Computed values

When Ga3Al5Sb4As4 in Cm is calculated with PET-MAD-S 1.6 (machine-learned potential), the shear modulus (Hill average) is 31.91 GPa, the Young's modulus (Hill average) is 80.95 GPa, the Poisson's ratio (Hill average) is 0.268, the Vickers hardness (empirical estimate) is 4.819 GPa, the longitudinal speed of sound in a polycrystal is 4.763 km/s and the transverse speed of sound in a polycrystal is 2.680 km/s.
We ran revPBE0 on Pb3MgS3Se in R3m (+4.5% biaxial strain in the (0001) plane) and found that its calculated band gap is 1.70 eV.
We ran PBEsol on the Y-Pd-Mn-In compound Y2PdMn3In4 in P-4m2 and found that its formation energy is -0.04 eV per atom.
We ran HISS on C6H8O4 in P1 (at 4 GPa) (remark: doubtful) and found that its electron effective mass is 2.07 electron masses.
We ran TM on BaSr2Hg4 in Immm and found that its density of states within about 0.2 eV of the Fermi level is 0.815 states/eV per atom.
We ran WC on CsGeN in P4/nmm and found that its volume is 30.9 Å³ per atom.
When MnAl in P4/mmm (spins parallel) is calculated with LDA, the magnetic moment is 1.06 μB per atom.
We ran optPBE-vdW on the Ti-Au-Ag compound TiAu6Ag in C2/m and found that its formation energy is -0.18 eV per atom.
We ran PBEsol on Sc3VO6 in R3 and found that its formation energy is -3.27 eV per atom.
When CsNaMgPb in Ama2 (+1.5% uniaxial strain along [001]) is calculated with HSE06 (remark: doubtful: the average over energy may be far from the value at the Fermi level itself, and can even change the other way), the density of states within about 0.2 eV of the Fermi level is 0.208 states/eV per atom.
We ran GAM on cadmoselite (cadmium selenide) (+6.75% shear strain between [11-20] and [0001]) and found that its calculated band gap is 0.44 eV. In the lab, unstrained CdSe (P63mc) shows a band gap of 1.7 eV (bulk).
When Ir5Co in Amm2 (spins up-down-up-down) is calculated with AM05 (remark: doubtful), the energy relative to the parallel start is 12.11 meV per Co atom.
When samarium iron germanide (SmFeGe) in P4/nmm is calculated with PET-OMat-S (machine-learned potential), the bulk modulus is 76 GPa.
When the Mo-Ru-Co compound Mo3Ru3Co2 in Pmm2 is calculated with PBEsol, the lattice constant a is 2.695 Å, the lattice constant b is 4.284 Å, the lattice constant c is 9.264 Å, the density is 11.01 g/cm³ and the mean distance to the nearest neighbour is 2.577 Å.
We ran r2SCAN on Sc4BiTe3 in Pmmm and found that its density of states within about 0.2 eV of the Fermi level is 0.677 states/eV per atom.
We ran LDA on sodium calcium iridium hydride (NaCaIrH6) in I-4m2 and found that its calculated band gap is 3.30 eV.
When Yb4P2O in I4/mmm is calculated with PBEsol (remark: doubtful), the mean electronic relative permittivity is 9.314 and the long-wavelength refractive index (mean over directions) is 3.052.
When SrBiFeNbO6 in R3 (-0.75% biaxial strain in the (0001) plane) is calculated with r2SCAN, the largest spin moment on one atom is 3.538 μB, the energy relative to the unstrained cell is 1.232 meV/atom and the mean in-plane stress, positive in tension is -2.015 GPa.
We ran PBEsol on aluminum gallium oxide (AlGaO3) in R3c and found that its formation energy is -2.55 eV per atom.
We ran r2SCAN on the Sr-Pt-Cu compound SrPtCu4 in P-6m2 and found that its density of states within about 0.2 eV of the Fermi level is 0.268 states/eV per atom.
We ran PBEsol+D3(BJ) on SbSe2 in P-3m1 and found that its density of states within about 0.2 eV of the Fermi level is 0.574 states/eV per atom and its mean Fermi velocity is 4.527 10⁵ m/s.
When ScCsMo2O8 in P-3m1 is calculated with PBEsol, the formation energy is -2.49 eV per atom.
When TaNbS4 in P-6m2 is calculated with r²SCAN+D3(BJ), the density is 5.698 g/cm³, the mean distance to the nearest neighbour is 2.469 Å, the lattice constant a is 3.326 Å, the lattice constant c is 12.23 Å and the mean distance from the Nb site to its 6 nearest neighbours is 2.469 Å.
When hafnium titanium tungsten carbide (Hf2TiW3C2) in P3m1 is calculated with r2SCAN, the volume is 14.9 Å³ per atom.
We ran MGGAC on ScSb2O4Cl in P4/mmm and found that its calculated band gap is 1.51 eV.
We ran LDA on CoTeCl in C2/m and found that its volume is 20.0 Å³ per atom.
When a 2D slab of Sn2GeSe6 is calculated with r²SCAN+SOC, the calculated smallest direct gap is 0.690 eV.
We ran PBEsol on NiGaF6 in R-3 (spins alternating (0001) planes) and found that its magnetic moment is 0.00 μB per atom.
When K2RuCl6 in P-3m1 is calculated with SevenNet-l3i5 (machine-learned potential) (remark: doubtful: it relaxed to a cell whose proportions differ from the given one's by over 8%), the elastic constant C11 is 24.24 GPa, the elastic constant C12 is 10.36 GPa, the elastic constant C13 is 3.34 GPa, the elastic constant C33 is 8.43 GPa and the elastic constant C44 is -0.44 GPa.
We ran r²SCAN+D3(BJ) on C6H4BrNO in P21/c (at 4 GPa) and found that its calculated band gap is 2.70 eV.
We ran MS2 on the Hf-W-Mn compound HfWMn4 in F-43m (on the lattice of TiWMn4) and found that its density of states within about 0.2 eV of the Fermi level is 1.183 states/eV per atom.
We ran PET-OMat-S (machine-learned potential) on Rh4Pt6NiRu in P-1 and found that its lowest optical phonon at the zone centre (negative if imaginary) is 79.54 cm⁻¹.